Computed values

Mn diffusion along the coincidence interface of Cu(111) with bcc Ta(110), matched at 14:10 surface cells, rotated by 10.2°, Ta strained by 3.1% and -2.7% / PBEsol (remark: the same calculation in r2SCAN missed its lab check; an idealized interface) / Em of the Mn interstitial/interstitialcy along [1̄01]: 0.80 eV / Em of the Mn interstitial/interstitialcy along [12̄1]: 0.80 eV